Computed values

ordered Ga0.75In0.25As [P3m1, trigonal] by MACE-MPA-0 (machine-learned potential) => ΔH_f -0.30 eV per atom
C5Br8F4N2O [C2/c] by DFT (LDA) (remark: doubtful: it includes the strain energy of another functional's geometry) => ΔH_f -0.13 eV per atom
WPd2Au [R-3m, rhombohedral] by PET-MAD-S 1.6 (machine-learned potential) => ΔH_f 0.02 eV per atom
Na2ZnSiSe4 [I-4, tetragonal] by AM05 (remark: doubtful: it includes the strain energy of another functional's geometry) => ΔH_f -0.79 eV per atom
AuCo2Sn2 [Pmma, orthorhombic] by DFT-r2SCAN (remark: doubtful: it includes the strain energy of another functional's geometry) => ΔH_f 0.04 eV per atom
Rb2NbBr4I2 [I4/mmm, tetragonal] by SOGGA => ΔH_f -1.31 eV per atom
U2AsN2 [P-3m1, trigonal] by SevenNet-0 (machine-learned potential) => ΔH_f -1.40 eV per atom
Ba4AlInSn2As2 [Pm, monoclinic] by DFT-r2SCAN (remark: doubtful: it includes the strain energy of another functional's geometry) => ΔH_f -0.89 eV per atom
CaPd5AlGa [I4mm, tetragonal] by DFT-PBEsol => ΔH_f -0.73 eV per atom
W2AlC [P6_3/mmc, hexagonal] by DFT-PBEsol => ΔH_f -0.03 eV per atom
CaMgAg2Au3 [C2] by MACE-MPA-0 (machine-learned potential) => ΔH_f -0.47 eV per atom
Zr6Al2PN [C2/m, monoclinic] by PET-OMat-S (machine-learned potential) => ΔH_f -0.87 eV per atom